| Compound | Functional | Distance between the Si and F atoms of the reacting bond in the first reactant [Å] | Mayer bond order of the first reactant's reacting silicon–fluorine bond | q(Si) (Hirshfeld, reactant 1) [e] | R_H–O (reacting bond in reactant 2) [Å] | Mayer bond order in reactant 2 of the H–O bond involved in the reaction |
|---|---|---|---|---|---|---|
| gas-phase reaction SiF4 + H2O2 → SiF3OOH + HF | ωB97X-D3(BJ) | 1.57 | 1.20 | 0.69 | 0.97 | 0.98 |